interfacial diffusion of C at the Rh(111)/TaN(0001) coincidence interface with Ta-terminated WC-type TaN, near-coincidence 16:13 cell, rotated through 13.9°, TaN layer under 1.5% and 1.5% in-plane strain by r2SCAN meta-GGA (remark: this method missed its lab check; an idealized interface) => carbon interstitial migration energy in the [$\bar{1}$01] direction 2.12 eV, carbon interstitial migration energy in the [1$\bar{2}$1] direction 2.12 eV
C diffusion along the coincidence interface of Ir(111) with two sheets of graphene, matched at 13:16 surface cells, rotated by 13.9°, graphene strained by -0.5% and -0.5% by r²SCAN+rVV10 (remark: the same calculation in r2SCAN missed its lab check; an idealized interface) => carbon interstitial migration energy in the [$\bar{1}$01] direction 0.93 eV, carbon interstitial migration energy in the [1$\bar{2}$1] direction 0.93 eV
C diffusion along the Σ27 (115)[1-10] symmetric tilt grain boundary in fcc Cu by r2SCAN meta-GGA (remark: this method missed its lab check) => carbon interstitial migration energy in the [1$\bar{1}$0] direction 0.40 eV, carbon interstitial migration energy in the [55$\bar{2}$] direction 1.50 eV
C diffusion along the Σ17 (530)[001] symmetric tilt grain boundary in bcc Mo by RPBE (remark: the same calculation in r2SCAN missed its lab check) => carbon interstitial migration energy in the [001] direction 1.72 eV, carbon interstitial migration energy in the [3$\bar{5}$0] direction 1.72 eV